First-principles data

r²SCAN gives an O atom (bonded to 3 In and 1 Zn; 3.66 Å from the defect) at an O vacancy (charge 0; the missing O was bonded to 1 In and 3 Zn; nearest metals In at 1.5 Å, Zn at 2.0 Å, Zn at 2.1 Å, Zn at 2.2 Å and Ga at 3.9 Å) in amorphous InGaZnO4 (remark: such values missed their lab check; a learned potential made the glass) a NQCC C_Q for ¹⁷O of 2.54 MHz and an EFG asymmetry parameter η of 0.37.